GGA-PBE run on Cd₄HgS₅ in #160, (112̄0) surface, film 4.2 angstroms in thickness finished: mean distance to the nearest neighbour = 2.483 Å, distance between the film's outermost nuclei = 2.522 Å, shortest distance between two atoms = 2.481 Å
GGA-PBEsol run on rock-salt TiN, (110) surface, film 4.5 angstroms in thickness finished: mean distance to the nearest neighbour = 2.042 Å, distance between the film's outermost nuclei = 2.933 Å, shortest distance between two atoms = 1.995 Å
GGA-PBE run on BaAg₂S₂ in #164, (112̄0) surface, film 6.6 angstroms in thickness finished: mean distance to the nearest neighbour = 2.658 Å, distance between the film's outermost nuclei = 4.631 Å, shortest distance between two atoms = 2.542 Å
GGA-PBEsol run on Pd in #225, (110) surface, film 11.0 angstroms in thickness finished: mean distance to the nearest neighbour = 2.679 Å, distance between the film's outermost nuclei = 9.400 Å, shortest distance between two atoms = 2.658 Å
r²SCAN run on TaNbRu₂ in #123, (110) surface, film 6.4 angstroms in thickness finished: mean distance to the nearest neighbour = 2.655 Å, distance between the film's outermost nuclei = 4.470 Å, shortest distance between two atoms = 2.607 Å
GGA-PBEsol run on In₄GaP₅ in #44, (100) surface, film 8.2 angstroms in thickness finished: mean distance to the nearest neighbour = 2.451 Å, distance between the film's outermost nuclei = 6.785 Å, shortest distance between two atoms = 2.322 Å
GGA-PBEsol run on SrCd, slab model of the (110) surface, around 11 angstroms thick, outermost strontium swapped out for lanthanum finished: mean distance to the nearest neighbour = 3.290 Å, height between the outermost atoms = 8.240 Å, distance from a replaced site to the nearest atom of the rest of the film = 3.208 Å
GGA-PBEsol run on MgZn₂O₃ in #44, (010) surface, film 4.8 angstroms in thickness finished: mean distance to the nearest neighbour = 1.882 Å, distance between the film's outermost nuclei = 3.177 Å, shortest distance between two atoms = 1.852 Å
PBE+D3(BJ) run on orthorhombic PbO, 2D sheet, layer count 1 finished: mean distance to the nearest neighbour = 2.245 Å, height between the outermost atoms = 2.723 Å, lattice constant a = 4.783 Å, lattice constant b = 5.606 Å
GGA-PBEsol run on rock-salt SrTe, (110) surface, film 11.7 angstroms in thickness finished: mean distance to the nearest neighbour = 3.245 Å, distance between the film's outermost nuclei = 9.459 Å, shortest distance between two atoms = 3.185 Å
GGA-PBEsol run on ScGaN₂ in #166, (112̄0) surface, film 4.7 angstroms in thickness finished: mean distance to the nearest neighbour = 2.033 Å, distance between the film's outermost nuclei = 3.090 Å, shortest distance between two atoms = 1.974 Å
LDA run on rhombohedral NaNbO₃ in #161, (112̄0) surface, film 10.8 angstroms in thickness finished: mean distance to the nearest neighbour = 1.950 Å, distance between the film's outermost nuclei = 10.06 Å, shortest distance between two atoms = 1.776 Å